Simulation summary

With ωB97M-V//ωB97X-D3(BJ), we obtain for the gas-phase dissociation GeF4(NHMe2) → GeF3(NHMe2) + F (remark: not checked against measurements) a bond dissociation energy at 0 K of 5.28 eV. With PBE0-D3(BJ)//ωB97X-D3(BJ), we obtain for the gas-phase dissociation Ru(allyl)Cl(CO)2 → Ru(allyl)Cl(CO) + CO (remark: not checked against measurements) a bond dissociation energy at 0 K of 1.24 eV.